r²SCAN run on WNi₅Pt₆ (space group Immm, orthorhombic) finished: W local moment = -0.07 Bohr magnetons
r²SCAN run on CaAuGa (space group Pnma, orthorhombic) finished: ε2^inter(3 eV) = 8.7, ε2^inter(5 eV) = 6.0
r²SCAN run on Mg₈Rh₂Ir (space group C2/m, monoclinic) finished: incompressibility = 78 GPa
r²SCAN run on La₂MgNbO₆ (space group P2₁/c, monoclinic) finished: Mg quadrupolar coupling magnitude = 1.04 MHz, position of the highest-frequency peak in the magnesium NQR spectrum = 0.276 MHz, niobium electric field gradient (Vzz) = -9.40 ×10²¹ V/m², EFG asymmetry (Nb) = 0.07, Nb quadrupolar coupling magnitude = 72.7 MHz, position of the highest-frequency peak in the niobium NQR spectrum = 12.1 MHz
r²SCAN run on YTi₂Ga₂ (space group I4/mmm, tetragonal) finished: CIE 1976 lightness = 73, CIELAB a* = -1, b* = 0.00, C* value in CIELAB color space = 1
r²SCAN+rVV10 run on Pb₄O₂SCl₂ (space group C2/m, monoclinic) finished: Pb–O nearest-neighbor distance = 2.24 Å, Pb–S nearest-neighbor distance = 2.83 Å, Pb–Cl nearest-neighbor distance = 3.05 Å
r²SCAN+rVV10 run on ZnGa₂Te₂Se₂ (space group P1, triclinic) finished: shear modulus of elasticity = 25.1 GPa, Young's modulus E = 62.6 GPa, Poisson's ratio = 0.25, density = 5.45 g/cm^3, hydrostatic bulk modulus = 41.2 GPa, AU = 0.99
r²SCAN run on KYTiO₄ (space group Pbcm, orthorhombic) finished: potassium electric field gradient (Vzz) = 1.37 ×10²¹ V/m², EFG asymmetry (K) = 0.10, K quadrupolar coupling magnitude = 1.99 MHz, position of the highest-frequency peak in the potassium NQR spectrum = 0.997 MHz, yttrium electric field gradient (Vzz) = 9.67 ×10²¹ V/m², EFG asymmetry (Y) = 0.56
r²SCAN run on LaIrGa (space group P6₃/mmc, hexagonal) finished: plasma frequency ωp = 4.57 eV, root mean square (RMS) electron velocity on the Fermi surface = 5.19 ×10⁵ m/s, figure of merit ρ0λ = 13.3 ×10⁻¹⁶ Ω m², lowest plasma frequency ωp = 4.51 eV, plasma frequency along the direction where it is highest = 4.69 eV, ρλ along the most favorable axis = 11.9 ×10⁻¹⁶ Ω m²
r²SCAN+SOC run on Fe₄CoPt₃ (space group I4/mmm, tetragonal) finished: magnetocrystalline anisotropy energy per unit volume = 6.92 MJ/m³, magnetocrystalline anisotropy (MCA) = 0.92 meV per magnetic atom, μ₀H_K = 10 T, magnetic hardness parameter √(K/(μ₀M_s²)) = 1.75, upper limit of the energy product = 567 kJ/m³, spin part of the magnetisation = 1.69 T
r²SCAN+rVV10 run on C₁₆H₁₃NO₇Zn (space group P1̄, triclinic) finished: E above hull = 160 meV atom⁻¹, E_coh = 5.20 eV per atom, density = 1.88 g/cm^3
r²SCAN+rVV10 run on La₉Sb₅O₅ (space group P4/n, tetragonal) finished: incompressibility = 74 GPa
r²SCAN+U shifted to the HSE06 gap run on MnGaAlO₄ (space group Cmcm, orthorhombic) finished: long-wavelength index of refraction = 1.81, optical dielectric constant = 3.28, n(589 nm) = 1.84, optical birefringence (λ → ∞) = 0.033, birefringence value (Δn) at λ = 589 nm = 0.031, constringence = 36
r²SCAN shifted to the HSE06 gap run on Na2SiN2 (space group Pbcn) finished: direct absorption onset at α = 1 μm⁻¹ = 4.62 eV, calculated absorption onset relative to the band gap = 1.07 eV, direct absorption onset at α = 10 μm⁻¹ = 5.50 eV, linear absorption coefficient (direct transitions, 589 nm) = 0.00 per μm, theoretical maximum power conversion efficiency of a 0.5 μm thick solar cell from direct absorption = 0.0 %
r²SCAN run on In2ZrF6 (space group P-3m1) finished: stiffness matrix element C11 = 28.9 GPa, stiffness matrix element C12 = 7.8 GPa, stiffness matrix element C13 = 7.5 GPa, stiffness matrix element C33 = 13.5 GPa, stiffness matrix element C44 = 11.7 GPa, stiffness matrix element C14 = 3.4 GPa
r²SCAN+rVV10 run on Ca₂YbTe₃ (space group P3̄m1, trigonal) finished: atomic volume = 31.4 Å^3/atom
r²SCAN run on Sr₅Au₂ (space group C2/c, monoclinic) (remark: elastically unstable) finished: stiffness matrix element C44 = 14.9 GPa, stiffness matrix element C55 = 13.7 GPa, stiffness matrix element C66 = -0.6 GPa, stiffness matrix element C15 = -1.5 GPa, stiffness matrix element C25 = -1.0 GPa, stiffness matrix element C35 = -1.7 GPa
r²SCAN run on MgNi₇As₂ (space group I4/mmm, tetragonal) finished: Fermi-level density of states = 0.40 per eV per atom
r²SCAN+U run on Ni₃PtO₆ (space group P2₁/c, monoclinic) finished: magnitude of the Ni spin magnetic moment with spin-orbit coupling = 1.44 Bohr magnetons, magnitude of the Pt spin magnetic moment with spin-orbit coupling = 0.19 Bohr magnetons, net spin moment μS from a spin-orbit calculation = 4.04 μB per formula unit
r²SCAN run on Y₃MgAl₈ (space group R3m, rhombohedral) finished: atomic volume = 19.8 Å^3/atom
r²SCAN run on Hf4AuC2Bi (space group P-6m2) finished: Hf 5d orbital occupancy per atom = 3.0, centroid of the occupied Hf 5d PDOS (EF = 0) = -3.17 eV, Au 5d orbital occupancy per atom = 9.5, centroid of the occupied Au 5d PDOS (EF = 0) = -4.87 eV, C 2p orbital occupancy per atom = 3.3, centroid of the occupied C 2p PDOS (EF = 0) = -3.80 eV
r²SCAN run on SiPN₃ (space group P2₁, monoclinic) finished: me*[010] = 0.31 m_e, me* at 11° from a = 1.1 m_e, effective electron mass at 11° to the ab-plane normal = 2.5 m_e
r²SCAN run on Hf₂GeN (space group P6₃/mmc, hexagonal) finished: volume-specific absorption cross-section σ_abs/V of a small sphere in H₂O (400–700 nm) = 15 μm²/μm³, volume-specific absorption cross-section σ_abs/V of a small sphere in H₂O (700–1350 nm) = 5.3 μm²/μm³
r²SCAN run on V₆AuSn (space group Pm3̄, cubic) finished: enthalpy of formation = -0.12 eV per atom
r²SCAN run on Ti₃Nb₂ (space group I4/mmm, tetragonal) (remark: metallic, and in good metals electrons carry most of the heat) finished: ratio of bulk modulus to shear modulus = 5.97, compressional wave velocity = 4.78 km s⁻¹, transverse elastic wave velocity vt = 1.77 km s⁻¹, average elastic wave velocity vm = 2.01 km s⁻¹, θ_Debye = 229 K, amorphous limit of the lattice thermal conductivity = 0.68 W/mK; vs observed: Ti0.6Nb0.4 (alloy, Im-3m): Debye temperature = 224 K (calorimetric, read from smoothed curve through measured alloy data)
r²SCAN+rVV10 run on CaY2ScBi4 (space group P2/m) finished: average interband dielectric loss factor ε″ over the 800–2500 nm band = 15
r²SCAN run on NaPbO(AsO₄) (space group C2/c, monoclinic) finished: energy separation between the two highest valence bands = 0.13 eV
r²SCAN run on MgPd4Sb (space group Cmmm) finished: enthalpy of formation = -0.51 eV per atom
r²SCAN shifted to the HSE06 gap run on Cs₂CuAuH₆ (space group I4/mmm, tetragonal) finished: direct absorption onset at α = 1 μm⁻¹ = 3.19 eV, calculated absorption onset relative to the band gap = 0.17 eV, direct absorption onset at α = 10 μm⁻¹ = 3.21 eV, linear absorption coefficient (direct transitions, 589 nm) = 0.00 per μm, theoretical maximum power conversion efficiency of a 0.5 μm thick solar cell from direct absorption = 2.7 %
r²SCAN run on BaYF5 (space group P21/m) finished: me*[010] = 0.67 m_e, electron effective mass at 2° from the c axis = 0.69 m_e, me* (2° from a*) = 0.71 m_e
r²SCAN run on YBiMg₂O₆ (space group R3, rhombohedral) finished: stiffness matrix element C15 = -9.5 GPa
r²SCAN+U+rVV10 run on Cs₃Cu₂MnCl₉ (space group P3̄m1, trigonal) finished: mean Bader atomic volume of cesium = 32.1 Å3, mean Bader atomic volume of copper = 11.1 Å3, mean Bader atomic volume of manganese = 10.5 Å3, mean Bader atomic volume of chlorine = 26.2 Å3